Calculated properties

tetragonal rutile SnO2, Mg substituting for Sn, charge 0, spin 1, about C2v symmetry, nucleus: Sn with 6 O at 2.01 to 2.15 Å, 2.15 Å from the atom with the most spin, mean of 2 alike / HSE06 hybrid DFT (remark: the isotropic part lacks core polarization) / smallest-magnitude principal value of the ¹¹⁹Sn hyperfine tensor 68.3 MHz / ¹¹⁹Sn hyperfine A-tensor eigenvalue with the second-largest absolute value 70.1 MHz / A(¹¹⁹Sn) principal value (largest in magnitude) 77.6 MHz